tetragonal Au<sub>2</sub>ZnSiTe<sub>4</sub> (space group I-42m, tetragonal); HSE06 hybrid DFT; calculated E<sub>g</sub> (direct): 0.287 eV
Pb6SiO8 (space group F-43m); r2SCAN+rVV10; hole eff. mass (directional harmonic avg.): 1.982 m_0
monoclinic TaW<sub>2</sub>Mo (space group C2/m, monoclinic); EAM (force field); volume: 16.3 Å3/atom
HfZrS3Te (space group P3m1); rVV10; elastic stiffness coefficient c<sub>33</sub>: 43.34 GPa; elastic stiffness coefficient c<sub>44</sub>: 9.87 GPa; Poisson's ratio (Voigt–Reuss–Hill average): 0.248
orthorhombic Y<sub>4</sub>GaAs<sub>5</sub> (space group Imm2, orthorhombic); r2SCAN meta-GGA; volume: 31.4 Å3/atom
trigonal CoPdAu<sub>2</sub>In (space group P3m1, trigonal); PET-OMat-S (machine-learned potential) (remark: not the ground state); compression modulus: 106 GPa
cubic Pt<sub>6</sub>AuMn (space group Fm-3m, cubic); HISS (remark: not the ground state); magnetic moment: 0.89 μB/atom
trigonal SnHgS<sub>2</sub> (space group P3m1, trigonal), [11-20] axis strained uniaxially by +1.5%; B3LYP; calculated E<sub>gap</sub>: 1.10 eV
rhombohedral TiNb<sub>3</sub>S<sub>8</sub> (space group R3m, rhombohedral); rVV10; magnetic moment: 0.11 μB/atom
orthorhombic MgZn<sub>3</sub>S<sub>3</sub>Te (space group Pmn2<sub>1</sub>, orthorhombic); DFT-LDA (remark: doubtful: it includes the strain energy of another functional's geometry); enthalpy of formation: -0.87 eV atom⁻¹
trigonal Sn<sub>3</sub>TiS<sub>7</sub>Te (space group P3m1, trigonal); DFT-LDA; DOS within ~0.4 eV of E<sub>F</sub>: 0.216 states/eV per atom
trigonal Sc<sub>3</sub>GeTe<sub>2</sub> (space group P-3m1, trigonal); HSE06 hybrid DFT; DOS within ~0.2 eV of E<sub>F</sub>: 0.344 states/eV per atom
rhombohedral Mg<sub>2</sub>Zn<sub>3</sub>S<sub>3</sub>Te<sub>2</sub> (space group R3m, rhombohedral), [1-100] axis strained uniaxially by +1%; HSE06 hybrid DFT; average lateral strain: -0.300 %
MgLaAl2 (space group P4/mmm); GGA-PBEsol; enthalpy of formation: -0.24 eV atom⁻¹
orthorhombic Al<sub>5</sub>N<sub>3</sub>O<sub>3</sub> (space group Pmm2, orthorhombic); DFT-LDA; calculated E<sub>gap</sub>: 3.35 eV
Li4AgAu3S4 (space group C2/m); HSE06 hybrid DFT; calculated E<sub>gap</sub>: 2.21 eV